Computed values

compound & space group & functional & result \\
\hline
CoPdSc$_{2}$ & No. 123 & r²SCAN & mean Bader basin volume (Sc) 10.8 Å³; mean Bader basin volume (Co) 21.0 Å³; mean Bader basin volume (Pd) 24.2 Å³ \\
CsGa$_{3}$S$_{5}$ & No. 14 & r2SCAN+rVV10 & mean Bader basin volume (Cs) 37.9 Å³; mean Bader basin volume (Ga) 12.5 Å³; mean Bader basin volume (S) 31.5 Å³ \\